r²SCAN run on La3InC (Pm-3m) finished: incompressibility = 59 GPa
r2SCAN+rVV10 run on SiAs4Se8 (C2) finished: incompressibility = 9 GPa
r2SCAN+rVV10 run on GdAgTe₂ (P4̄2₁m) finished: incompressibility = 45 GPa
r2SCAN+rVV10 run on YNi₂Si₂ (I4/mmm) finished: incompressibility = 149 GPa